epsilon-TiO, +3% equibiaxial strain in (0001); HSE06; theoretical band gap: 0.00 eV
W2IrRu [I4/mmm]; TPSS; theoretical band gap: 0.00 eV
MoGeAs [P4/nmm]; HISS+SOC; theoretical band gap: 0.00 eV
LiYS2 [I-42d]; HSE06; theoretical band gap: 3.94 eV